* FeCo2B3 (Pnma), (120) surface: r2SCAN surface formation energy 2.38 J m-2
* Nb15VMn15Si (10-17) (#160), NSP calculation: r2SCAN surface formation energy 2.93 J m-2
* TlBa2F5 (#8): r²SCAN+rVV10 E_form -3.60 eV/atom
* ZrPt3 (P63/mmc): r2SCAN E_compound − E_competing phases 20 meV atom⁻¹, electronic DOS g(EF) 0.18 per eV per atom
* Cs3C8 (R-3m): r²SCAN+rVV10 specific surface energy of the easiest face in its most favourable termination 0.14 J m-2
* Al3O4(OH) (#9): r2SCAN electronic part of the relative permittivity at the r²SCAN level 3.00
* SiTeS (P21/c): an optimally tuned hybrid (PBE-based) tuned SR EXX fraction 34.0 %, spatial spread of the Wannier orbital on which the hybrid functional is tuned 2.96 Å²
* Mn10RhPd33I2 (#38): r2SCAN mean atomic volume 15.8 A^3/atom
* Hf3TaC4 (C2/m): RPBE DFT (RPBE) adsorption energy for H* -0.07 eV
* LiBaBeO(BO3) (P31c): r2SCAN E_form -2.82 eV/atom
* K2S3O6 (#62): r2SCAN shear modulus 9 GPa, Young's modulus 22 GPa
* CrWO6 (0 1 0) (#2), NSP calculation: r²SCAN+U+rVV10 surface formation energy 0.39 J m-2